Computed values

Within transition-state theory on optB88-vdW//r2SCAN+rVV10, the reaction O-H* + Hf(NEtMe)4 → O-Hf(NEtMe)3* + HNEtMe (Hf(NEtMe)4 = tetrakis(ethylmethylamido)hafnium) at a full inhibitor layer of ethanol (bound by EtOH + OH* → C2H5O* + H2O; 5.9 per nm²) on amorphous HfO2 with 6.7 OH/nm² (A = 1.19 nm², P = 10 Pa) (remark: not checked against measurements; a lower path may exist; crowded by its periodic images; from a constrained structure, not a true saddle; one patch of a glass that a learned potential made; with estimated vibrations) is found to have a log10(k/s⁻¹) from the adsorbed state at 250 °C of -43.3.
The reaction [C4H9S]* + Mo(NtBu)2(NMe2)2 → NMe2* + [C4H9S]Mo(NtBu)2(NMe2) (Mo(NtBu)2(NMe2)2 = bis(tert-butylimido)bis(dimethylamido)molybdenum) at a full inhibitor layer of butanethiol (bound by BuSH → C4H9S* + ½ H2; 6.1 per nm²), less one molecule per cell, on W(110) (clean surface) (A = 1.48 nm², P = 10 Pa) was studied in transition-state theory on rev-vdW-DF2//r2SCAN+rVV10 (remark: not checked against measurements; from a constrained structure, not a true saddle; the reference layer relaxed to a lower form; with estimated vibrations), where its log10(k/s⁻¹) from the adsorbed state at 250 °C equals -65.5.
The reaction HfCl4 → HfCl3* + Cl* at a full inhibitor layer of methanesulfonic acid (bound by MeSO3H → CH3SO3* + ½ H2; 5.7 per nm²), less one molecule per cell, on Ru(0001) (clean surface) (A = 1.57 nm², P = 10 Pa) was studied in transition-state theory on rev-vdW-DF2//r2SCAN+rVV10 (remark: not checked against measurements; a lower path may exist; an inhibitor lifts off the surface, over an unknown barrier; from a constrained structure, not a true saddle; includes a rearrangement of the surface; the inhibitors move aside, over an unknown barrier; the top may be a constrained point on the way into the layer; with estimated vibrations), where its log10(k/s⁻¹) from the adsorbed state at 250 °C equals 1.0.
Within transition-state theory on rev-vdW-DF2//r2SCAN+rVV10, the reaction O-[C3H9Si]* + Si(NCO)4 → O-Si(NCO)3* + [C3H9Si]NCO at a full inhibitor layer of (dimethylamino)trimethylsilane (bound by SiMe3(NMe2) + H* → SiC3H9* + C2H7N; 2.8 per nm²), less one molecule per cell, on amorphous SiO2 with 4.1 OH/nm² (A = 1.45 nm², P = 10 Pa) (remark: not checked against measurements; one patch of a glass that a learned potential made; the slab has a lower form; with estimated vibrations) is found to have a log10(k/s⁻¹) from the adsorbed state at 250 °C of -11.9.